DFT results

- B segregated at the Σ3 (112)[1-10] symmetric tilt grain boundary in fcc Rh, areal solute density 1/0.71 nm⁻²: r2SCAN (remark: this method missed its lab check) solute trapping energy at the most stable trap site relative to an interstitial site in bulk Rh, negative if trapped -1.08 eV